With r2SCAN+rVV10, we obtain for the etch step (*O)2SiF2 + H2S(g) → (*O)SiF2(SH) + *OH (H2S breaking the Si-O back bond; once the site has reacted with 1 HF) on hydroxylated (101) face of α-cristobalite (SiO$_2$) bearing 4.9 Q³ silanols per nm² (simulation cell of 1.63 nm²) (remark: charges from the smooth valence density) an AIM atomic charge of the reacting Si at the TS geometry of 3.16 e, an AIM atomic charge of the reacting O at the TS geometry of -1.52 e, an AIM atomic charge of the reacting S at the TS geometry of -0.43 e and an AIM atomic charge of the reacting H at the TS geometry of 0.43 e. Calculations on the reaction Rh(CO)* → Rh* + CO* on Rh(111) precovered with 9.9 AlCl per nm² (in-plane cell area 1.01 nm²) with optB88-vdW//rev-vdW-DF2 (remark: the same calculation in rev-vdW-DF2 missed its lab check on clean surfaces' barriers) yield a ΔE$_{TS}$ relative to the clean surface (gas-phase reference for both) of 1.06 eV. Calculations on a full inhibitor layer of FC6H4NH2 (bound by FC6H4NH2 → C6H5NF* + ½ H2) on bare Ru(0001) slab (1.57 nm² supercell, coverage of 2.5 molecules/nm²) with optB88-vdW//r2SCAN+rVV10 (remark: r2SCAN+rVV10 missed its lab check on layers' densities and losses) yield an average reaction energy per molecule of -1.71 eV and a re-adsorption reaction energy of the least strongly bound molecule of -0.86 eV. With detailed balance with unit sticking on optB88-vdW//rev-vdW-DF2, we obtain for Sc(acac)3 adsorbed on Al/Sc-terminated Al3Sc(111) (acac: acetylacetonate) (remark: the same calculation in rev-vdW-DF2 missed its lab check on binding energies) a log10(k$_{des}$/s⁻¹) at 200 °C of -11.2, a log10(k$_{des}$/s⁻¹) at 300 °C of -5.3 and a log10(k$_{des}$/s⁻¹) at 400 °C of -1.2. Calculations on Ce-doped SnO$_2$ (P42/mnm, 3.12% of Sn sites substituted, 8.6×10²⁰ cm⁻³) (regularly spaced neutral dopants, constrained to the pristine r2SCAN cell, no SO coupling) with DFT (r2SCAN) (remark: not checked against measurements) yield a ΔE$_V$ on doping (host-core aligned) of -0.008 eV, a Bloch character retained by the valence band edge of 99 %, a Ce contribution to the valence band maximum of 0.0 %, a CBM shift upon doping, with host-core alignment of 0.185 eV, a remaining spectral weight at the bottom of the conduction band of 92 % and a Ce-projected weight of the conduction-band edge of 0.3 %. Calculations on a Zn atom (bonded to 4 O; 3.16 Å from the defect) at interstitial H (charge +1; as a hydroxyl; nearest metals Zn at 2.4 Å, In at 2.5 Å, Ga at 2.6 Å, Ga at 2.9 Å and In at 2.9 Å) in amorphous mixed oxide of indium, gallium and zinc in the atomic proportions 3:1:2 with HSE06 on r2SCAN geometries (remark: such values missed their lab check; a learned potential made the glass; includes a lasting rearrangement of the glass) yield a QCC C_Q for Zn-67 of -21.1 MHz. With DD-r2SCAN, we obtain for a complex of substitutional Cl on the O site and a vacant O site in monoclinic ZrO$_2$ (space group P2$_1$/c, No. 14) (lowest formation energy configuration for each q) (remark: not checked against measurements) a ΔV$_{rel}$ (q = +1, E$_F$ = E$_V$) of 12.1 Å3, a relaxation volume in charge state +1 with the Fermi level at the conduction band minimum of 12.4 Å3, a gradient of formation energy against tensile biaxial strain, (001) plane, charge +1, p-type limit (E$_F$ at VBM) of -29 meV/% and a slope of defect formation energy vs. tensile strain, uniaxial stress along [100], charge +1, Fermi level at the valence band edge of -84 meV/%. Calculations on a C atom (in C9H17HfN2; bonded to 3 H and N; one of 4 alike) of the adsorbed product of the step Si-H* + HfCp(NMe2)3 → Si-Hf(C5H5)(NMe2)2* + HNMe2 on H/Si(100)-(2×1) (1 ML, one H per dimer atom) (surface coverage 0.85 nm⁻²) with r2SCAN+rVV10 (remark: the product may have lower forms) yield a min. C-H bond distance of 1.09 Å, a longest C-H bond distance of 1.10 Å, a length of the C–N bond of 1.45 Å and a height h above the top non-H atom of the adsorbate-free slab of 4.3 Å. With ωB97M-V//PBE0-D3(BJ), we obtain for the gas-phase reaction Ti(NMe2)3(NEt2) → Ti(NHEt)(NMe2)3 + C2H4 (remark: not checked against measurements) a ΔH_298K for the reaction of 78.5 kJ mol⁻¹, a Gibbs energy change on reaction at 298 K and 1 bar of 28 kJ mol⁻¹, a Gibbs energy change on reaction at 500 K and 1 bar of -7 kJ mol⁻¹ and a Gibbs energy change on reaction at 700 K and 1 bar of -41 kJ mol⁻¹. Calculations on scandium-doped HfO$_2$ in the polar Pca2_1 phase, Sc on 6.25% of cation sites with compensating V_O on 1.56% of O sites ((001)-oriented film, ε = -3% (biaxial), one Hf$_{30}$Sc$_2$O$_{63}$ special quasirandom structure, monodomain, x1 along the long cell axis, x3 along P referenced to fluorite) with r2SCAN+rVV10 (remark: not checked against measurements) yield a stress-form piezoelectric constant (e33) of -0.38 C/m², a stress-form piezoelectric constant (e31) of -0.50 C/m², a stress-form piezoelectric constant (e32) of -1.53 C/m², a stress-form piezoelectric constant (e15) of 0.06 C/m² and a stress-form piezoelectric constant (e24) of 0.82 C/m². With r2SCAN+rVV10, we obtain for Al$_{0.75}$Sc$_{0.25}$N (wurtzite), B content 8.33% of cation sites ((0001) film, ε$_{xx}$ = ε$_{yy}$ = -3%, single SQS cell (Al$_{32}$Sc$_{12}$B$_4$N$_{48}$)) a volumetric mass density of 3.435 g/cm3, an effective polar phonon frequency perpendicular to c of 606 cm⁻¹ and an effective IR-active phonon frequency for E ∥ c of 585 cm⁻¹. Calculations on dissociation of adsorbed SiCl$_2$I into adsorbed SiClI and an adsorbed Cl atom on Si-terminated PtSi(011) (axes b < a < c) with harmonic transition-state theory on RPBE//rev-vdW-DF2 yield a log10(k$_f$/s⁻¹) at 200 °C of 5.7, a log10(k$_f$/s⁻¹) at 300 °C of 6.9, a log10(k$_f$/s⁻¹) at 400 °C of 7.8 and a log10 k$_b$ (s⁻¹ per site, unit coverages) at 300 °C of 5.0. Calculations on an O atom (bonded to 1 In, 2 Ga and 1 Zn at 1.85 to 2.34 Å) in amorphous InGaZnO4 of low density (5.24 g/cm³) (defect-free, quenched sample 3) with DFT (r2SCAN) (remark: such values missed their lab check; a learned potential made the glass) yield a ¹⁷O NMR quadrupolar coupling parameter C_Q of 3.38 MHz and an electric field gradient asymmetry parameter of 0.61. With r2SCAN+rVV10, we obtain for TaCl$_5$ adsorbed on the hydroxylated α-Al$_2$O$_3$ (0001) surface (15.3 bridging OH nm⁻²) (associative (non-dissociative) adsorption at 0.73 nm⁻²) (remark: not checked against measurements; a bond of the surface opens) an adsorption energy E$_{ads}$ (negative = exothermic) of -1.41 eV. Calculations on an In atom (bonded to 5 O; 3.26 Å from the defect) at interstitial H (charge +1; as a hydroxyl; nearest metals In at 2.4 Å, In at 2.5 Å, In at 2.6 Å, In at 2.8 Å and In at 3.3 Å) in amorphous In-Zn oxide (In:Zn = 5:1) with DFT (r2SCAN) (remark: such values missed their lab check, which had only other elements; a learned potential made the glass) yield a ¹¹⁵In quadrupole coupling C_Q (eQV_zz/h) of 79 MHz and an electric field gradient asymmetry parameter of 0.32. With rev-vdW-DF2//r2SCAN+rVV10, we obtain for the reaction [C5H7O2]* + Mo(cht)(CO)3 → [C5H7O2]Mo(cht)(CO)2* + CO (Mo(cht)(CO)3 = tricarbonyl(cycloheptatriene)molybdenum) at a full inhibitor layer of acetylacetone (enol) (bound by Hacac → C5H7O2* + ½ H2; 3.3 per nm²) on bare Mo(110) slab (A = 1.54 nm² per cell) (remark: not checked against measurements; an unconfirmed saddle) an E$_{TS}$ relative to the separated reactants of 1.68 eV and an activation barrier relative to the adsorbed state of 2.26 eV. Calculations on the SiHN(CH$_3$)$_2$* fragmentation step giving N(CH$_3$)$_2$* + SiH* on a CoSi(100) slab with an Co/Si mixed termination with optB88-vdW//rev-vdW-DF2 (remark: not checked against measurements) yield an energy change of the surface reaction, each species adsorbed on its own of 0.21 eV. Calculations on the reaction Be (adatom) + Ga (top layer) → Be (top layer) + Ga (adatom) (an adatom's exchange into the top layer) on clean GaN(11-20) (1.14 nm² cell) with rev-vdW-DF2//r2SCAN+rVV10 (remark: not checked against measurements) yield an activation energy E$_a$ of 0.67 eV and a reverse barrier of 2.69 eV. Calculations on dissociative electron capture by Si$_2$H$_5$(NiPr$_2$) in the gas phase giving SiH$_2$(NiPr$_2$) + SiH$_3$⁻ (parent molecule: (diisopropylamino)disilane) with PBE0-D3(BJ)//ωB97X-D3(BJ) (remark: not checked against measurements) yield a thermodynamic energy threshold E$_{thr}$ at 0 K of 1.71 eV. Calculations on gaseous MoH2Cl2 (name: dichlorodihydridomolybdenum) with binary-encounter-Bethe (BEB) theory on Hartree-Fock orbitals with an ωB97M-V threshold (remark: not checked against measurements; Hartree-Fock's electronic state may differ from DFT's) yield a maximum total electron ionization cross section σ$_{max}$ of 11.1 Å² and an electron energy at which the ionization cross section peaks of 72 eV. Calculations on the reaction H(g) → H(surface) on initially clean AlN(10$\bar{1}$0) after adsorption of 4.3 H atoms per nm² (surface area of 0.93 nm² per cell) with rev-vdW-DF2//r2SCAN+rVV10 (remark: not checked against measurements) yield an integral reaction energy at this coverage, averaged from zero coverage of -3.30 eV. Calculations on a regular Si-O bond near the interface of SiO2 on the polar faces of 4H-SiC (0.1 Å into the amorphous SiO2 from interface 1, the Si face, (0001), of 4H-SiC against SiO2, total charge 0, reaction: Si-O + H2O → Si-OH + H-O) with RPBE (remark: one path at one site in one model; the bonds that change differ from those named; not checked against measurements) yield an initial-state energy relative to the isolated neutral site and gas-phase H$_2$O of -1.83 eV and a relative energy of the final state (zero: separated neutral site and H$_2$O gas molecule) of 2.96 eV. Calculations on the reaction [C6H6N]* + RuCp2 → C5H5* + [C6H6N]Ru(C5H5) (RuCp2 = bis(cyclopentadienyl)ruthenium) at a full inhibitor layer of aniline (bound by aniline → C6H6N* + ½ H2; 5.4 per nm²), less one molecule per cell, on bare Cu(111) (1.48 nm² cell) with optB88-vdW//r2SCAN+rVV10 (remark: not checked against measurements) yield an overall reaction energy, separated reactants to separated products of 2.49 eV. Calculations on the gas-phase reaction Mg(OH)2 → Mg(OH) + OH with a collision-limit estimate on CCSD(T)//PBE0-D3(BJ) (remark: not checked against measurements) yield a log10(k∞,max/s⁻¹) at 200 °C of -33.1, a log10(k∞,max/s⁻¹) at 300 °C of -24.4 and a log10(k∞,max/s⁻¹) at 400 °C of -18.3. With r2SCAN+rVV10//rev-vdW-DF2, we obtain for Mo((CH$_3$)$_3$CNH)(NH$_2$)* → Mo(NH$_2$)* + (CH$_3$)$_3$CNH* on the Mo/N-terminated β-Mo$_2$N(001) surface (remark: this method puts whole depositions too far uphill; the program warned about an electronic state) an energy change of the surface reaction, each species adsorbed on its own of 0.79 eV. Calculations on substitutional In on the As site in alpha-As$_2$Se$_3$ (4e site, 3-fold Se coordination, ⟨d⟩ = 2.42 Å) with r2SCAN+rVV10 with HSE06 band edges (remark: a further charge may be stable) yield a highest stable defect charge state of 0.00 e. With r2SCAN+rVV10, we obtain for Co_3 cluster on the clean W-terminated WC(0001) surface (lowest in energy among the flat-lying isomers) a shortest Co-Co distance in the cluster of 2.54 Å, a nearest-neighbour distance to surface W of 2.44 Å, a net Bader charge of the cluster of -0.71 e, a m$_s$ of the cluster (Hirshfeld, net) of 4.8 μ_B and an E$_{adh}$ (vs. isolated cluster at its as-adsorbed geometry, positive if bound) of 9.49 eV. Calculations on the gas-phase reaction [V(nPr)4]2 → 2 V(nPr)4 with ωB97M-V//PBE0-D3(BJ) (remark: not checked against measurements; spin-contaminated; a ground state's spin is unsure; the dimer is a loose pair) yield a dissociation enthalpy at 298 K of 26.4 kJ mol⁻¹, a Gibbs energy change on reaction at 298 K and 1 bar of -35 kJ mol⁻¹, a Gibbs energy change on reaction at 500 K and 1 bar of -81 kJ mol⁻¹ and a Gibbs energy change on reaction at 700 K and 1 bar of -126 kJ mol⁻¹. With DFT (r2SCAN), we obtain for a Ga atom (neighbours O at 1.83, 1.86, 1.88 and 1.90 Å; nearest metal Zn at 2.94 Å; 4.5 Å from the defect) at an O vacancy (charge +1; the missing O was bonded to 4 Zn; nearest metals Zn at 1.9 Å, Zn at 2.0 Å, Zn at 2.8 Å, Zn at 2.9 Å and Zn at 3.2 Å) in amorphous mixed oxide of indium, gallium and zinc in the atomic proportions 1:3:6 (remark: a learned potential made the glass; this form is never the stable one in HSE06) a s-like net spin within the atom's PAW radius of 0.002 electrons, an on-site p spin magnetisation within the PAW radius of 0.001 electrons and a d-projected spin population within the atomic PAW sphere of 0.001 electrons. With r2SCAN-D4//ωB97X-D3(BJ), we obtain for the reaction Nb(NH$_2$)$_2$(g) → Nb(NH$_2$)(g) + NH$_2$(g) (remark: not checked against measurements) a bond dissociation energy at 0 K of 3.81 eV. With transition-state theory on r2SCAN-D4//PBE0-D3(BJ), we obtain for the gas-phase reaction RhCp(cod) + H2 → RhH(cod) + CpH (cod: 1,5-cyclooctadiene) (remark: not checked against measurements; the saddle lies below the separated products; oxidative addition wasn't searched) a common logarithm of the pseudo-unimolecular rate constant in s⁻¹ at 200 °C with the co-reactant at 100 Pa of -12.7, a common logarithm of the pseudo-unimolecular rate constant in s⁻¹ at 300 °C with the co-reactant at 100 Pa of -8.8 and a common logarithm of the pseudo-unimolecular rate constant in s⁻¹ at 400 °C with the co-reactant at 100 Pa of -6.6. Calculations on acidic Ti–N hydrolysis of Ti(OH)$_3$-NHTi(OH)$_3$ (oxidized Ti nitride surface cluster) with H$_3$O⁺(aq) (hydrolysis in 1 M etchant with 3 extra explicit solvent waters) with ωB97M-V/C-PCM//B3LYP-D4 (remark: this method missed its lab check; includes the metal's uptake of water; the metal may hold too few waters; forms with a further bridge, which can be much lower, were left out) yield a G(reactant complex) − G(separated reactants) at 25 °C of -43.2 kJ mol⁻¹, a Gibbs free energy of activation for Ti–N bond cleavage at 25 °C relative to the separated reactants of -14.3 kJ mol⁻¹ and a G(product complex) − G(separated reactants) at 25 °C of -88.4 kJ mol⁻¹.